Computed values

Formula	Space group	Case	Method	Remark	Result
Cd2P2Se6	R-3	species: O2, start: crystal	r2SCAN meta-GGA	-	exothermicity of the O$_{2}$ uptake reaction 5.63 eV per molecule; first-step O$_{2}$ uptake by mass 12.6 %
2H-SnS$_{2}$	P$\bar{3}$m1, no. 164	-	r2SCAN+rVV10	-	exothermicity of the O$_{2}$ uptake reaction 4.30 eV per molecule; first-step O$_{2}$ uptake by mass 17.5 %
LiReN$_{2}$	P6$_{3}$/mmc, no. 194	-	r2SCAN meta-GGA	-	exothermicity of the O$_{2}$ uptake reaction 4.66 eV per molecule; first-step O$_{2}$ uptake by mass 28.9 %
cinnabar-type HgTe	-	-	r2SCAN+D4	the crystal is unstable	exothermicity of the O$_{2}$ uptake reaction 2.99 eV per molecule
As$_{2}$P$_{2}$Te	P2$_{1}$2$_{1}$2$_{1}$, no. 19	-	r2SCAN meta-GGA	the crystal is unstable	exothermicity of the O$_{2}$ uptake reaction 6.01 eV per molecule
DyCuGe$_{2}$	Cmcm, no. 63	-	r2SCAN meta-GGA	-	exothermicity of the O$_{2}$ uptake reaction 10.24 eV per molecule; first-step O$_{2}$ uptake by mass 1.6 %
RbAcCdTe$_{3}$	Cmcm, no. 63	-	r2SCAN meta-GGA	the crystal is unstable	exothermicity of the O$_{2}$ uptake reaction 6.64 eV per molecule
CdAs2P2	P21/c	-	r2SCAN meta-GGA	the crystal is unstable	exothermicity of the O$_{2}$ uptake reaction 6.59 eV per molecule
Er$_{2}$SnSb$_{2}$	P4/nmm, no. 129	-	r2SCAN meta-GGA	the crystal is unstable	exothermicity of the O$_{2}$ uptake reaction 10.47 eV per molecule
TlBiTe$_{2}$	P$\bar{3}$m1, no. 164	-	r2SCAN+rVV10	-	exothermicity of the O$_{2}$ uptake reaction 3.61 eV per molecule; first-step O$_{2}$ uptake by mass 6.0 %